Simulation summary

[r2SCAN+rVV10] short-circuited TiN(111)/HfO2(001)/TiN(111) capacitor with a polar Pca2_1 film and Ti-terminated electrodes, 8 cation planes thick, rock-salt TiN strained to fit the film, abrupt single-domain model, polarization counted from cubic fluorite, with 1/2 O removed for each outermost cation at its top interface, polarized toward the top interface, at the interface that the polarization points toward (remark: not checked against measurements; the film reconstructed here): surface density of contacts between the film's O and the electrode's Ti = 11.5 per nm², min. contact length (film O to electrode Ti) = 2.08 angstrom, mean contact distance between the film's oxygen and the electrode's titanium atoms = 2.21 angstrom, surface density of contacts between the film's Hf and the electrode's Ti = 28.0 per nm², min. contact length (film Hf to electrode Ti) = 2.86 angstrom, mean contact distance between the film's hafnium and the electrode's titanium atoms = 3.21 angstrom
[r2SCAN+rVV10] short-circuited TiN(111)/ZrO2(001)/TiN(111) capacitor with a polar Pca2_1 film and Ti-terminated electrodes, 8 cation planes thick, rock-salt TiN strained to fit the film, abrupt single-domain model, polarization counted from cubic fluorite, with 1/2 O removed for each outermost cation at its top interface, polarized away from the top interface, at the interface that the polarization points away from (remark: not checked against measurements): surface density of contacts between the film's O and the electrode's Ti = 11.3 per nm², min. contact length (film O to electrode Ti) = 2.05 angstrom, mean contact distance between the film's oxygen and the electrode's titanium atoms = 2.12 angstrom, surface density of contacts between the film's Zr and the electrode's Ti = 23.8 per nm², min. contact length (film Zr to electrode Ti) = 2.95 angstrom, mean contact distance between the film's zirconium and the electrode's titanium atoms = 3.38 angstrom